DFT results

We ran DFT-r2SCAN on Cu₄Co₁₀VTa in Cmmm (remark: doubtful) and found that its density of states within about 0.4 eV of the Fermi level is 0.782 states/eV per atom, its spin polarisation near the Fermi level is -59.72 %, its largest spin moment on one atom is 1.672 μB and its energy of mixing from VCo5Cu2 and TaCo5Cu2 in the I4/mmm structure is 18.42 meV/atom.